compound, space group, system, theory, lowest q = 0 optical phonon frequency ν_opt (minus sign if imaginary) [cm⁻¹]
germanium dioxide, "Pa3̄, No. 205", at 12 GPa, CHGNet 0.3.0+D3(BJ) (machine-learned potential), 102.5
CoNi₂Pd, "P2/m, No. 10", -, SevenNet-l3i5 (machine-learned potential), 66.08
boron nitride, "F4̄3m, No. 216", uniaxially strained by +1.5% along [111], GFN1-xTB (tight binding), 967.5
hcp Mg, P63/mmc, -1.2% biaxial strain in the (11-20) plane, MACE-MPA-0 (machine-learned potential), 121.1